At the r2SCAN shifted to the HSE06 gap + SOC level, Bi₁₄O₂₀(SeO₄) [P1, triclinic] shows a RI at 589 nm (vibration direction 9° from b) of 2.40, a 589 nm refractive index along an indicatrix axis inclined at 7° to a of 2.40 and a refractive index (589 nm, nearly ⊥ ab plane) of 2.42.

According to DFT (r2SCAN), Cu₁₄ZnSi [Amm2, orthorhombic] has an occupation n_3d per Cu atom of 9.8, a mean energy of the filled copper 3d states measured from the Fermi level of -3.16 eV, an occupation n_3d per Zn atom of 10, a mean energy of the filled zinc 3d states measured from the Fermi level of -8.05 eV, an occupation n_3p per Si atom of 3.5 and a mean energy of the filled silicon 3p states measured from the Fermi level of -4.68 eV.

According to r2SCAN+rVV10, K₅CuO₂Se [P4/mmm, tetragonal] has a convex hull distance ΔE_hull of 0.0 meV per atom, a cohesive energy Ec of 3.16 eV/atom and a D_calc of 2.56 g/cc.

According to DFT (r2SCAN), hexagonal terbium trihydroxide [P6₃/m, hexagonal] has an energy separation between the two highest valence bands of 0.66 eV.